MgO, substitutional platinum on the magnesium site (Pt_Mg), N↑ − N↓ equivalent to 0 μB at q = +2 and 1 μB at q = +1 by HISS (remark: such values missed their lab check) => E_em^vert (e⁻ capture, initial q = +2) 2.60 eV, vertical defect-to-conduction-band transition energy, initial charge +1 6.41 eV, vertical photoluminescence energy for hole capture at charge +1 1.40 eV, Franck-Condon photoionization energy for hole release from charge +2 5.21 eV
AlN, calcium-vacancy pair (Ca_Al–V_Al), spin state with total moment 2 μB for defect charge -2 and 1 μB for defect charge -3, metastable form of the defect at charge -2 by r²SCAN (remark: the pair isn't bound at some charges; such energies were too low in their lab check) => E_em^vert (e⁻ capture, initial q = -2) 2.16 eV, vertical defect-to-conduction-band transition energy, initial charge -3 3.23 eV, vertical photoluminescence energy for hole capture at charge -3 1.67 eV, Franck-Condon photoionization energy for hole release from charge -2 2.75 eV